ordered ZnS₀.₆Se₀.₄ [R3m] | PBEsol | lattice constant a: 3.862 Å | lattice constant c: 47.46 Å | density: 4.722 g/cm³ | mean distance to the nearest neighbour: 2.340 Å | shortest distance between two atoms: 2.312 Å
FSi₂Y₃ [P4̄m2] | PBEsol | lattice constant a: 3.905 Å | lattice constant c: 8.938 Å
sudovikovite (PtSe₂), Nb_{Pt} defect, under +1.5% of biaxial strain in the (0001) plane, 1 in 9 | rev-vdW-DF2 | lattice constant a: 3.830 Å | lattice constant c: 5.028 Å | mean distance from the doped site to its 6 nearest neighbours: 2.635 Å | change in volume per atom: 2.711 %
TaNbC2 [R-3m] | PBE | lattice constant a: 3.169 Å | lattice constant c: 15.53 Å | density: 10.99 g/cm³ | mean distance to the nearest neighbour: 2.235 Å | shortest distance between two atoms: 2.230 Å
BaO₃Re [Pm3̄m] | PBE | lattice constant a: 4.053 Å
NbW2MoSe8 [Imm2], P substituting for Se (site 1 of 4), 12.5% P | PBE+D3(BJ) | lattice constant a: 3.317 Å | lattice constant b: 24.75 Å | lattice constant c: 5.731 Å | mean distance from the doped site to its 3 nearest neighbours: 2.420 Å | change in volume per atom: -2.228 %
Sc2GaN3 [Immm] | PBEsol | lattice constant a: 3.111 Å | lattice constant b: 4.467 Å | lattice constant c: 9.222 Å
SnTe₄Zr [P2/m] | PBE+D3(BJ) | lattice constant a: 6.346 Å | lattice constant b: 3.921 Å | lattice constant c: 7.351 Å | density: 6.540 g/cm³ | mean distance to the nearest neighbour: 2.904 Å | β of the conventional cell: 90.64 °
ordered Sn₀.₆₂₅Si₀.₃₇₅ [Cm], C_{Sn} defect (site 5 of 5), 5% C | r2SCAN | lattice constant a: 15.88 Å | lattice constant b: 4.263 Å | lattice constant c: 7.406 Å | mean distance from the doped site to its 4 nearest neighbours: 2.311 Å | change in volume per atom: -4.568 %
AlInO₃ [R3c] | PBEsol | lattice constant a: 5.150 Å | lattice constant c: 13.34 Å
Co₄HfSi₄Zr [P4/mmm] | r2SCAN | lattice constant a: 3.709 Å | lattice constant c: 9.569 Å
Ge3Si3N8 [P-6], S substituting for N (next to 3 Si), 1 in 16 | PBE | lattice constant a: 8.132 Å | lattice constant c: 3.023 Å | mean distance from the doped site to its 3 nearest neighbours: 2.151 Å | change in volume per atom: 6.412 %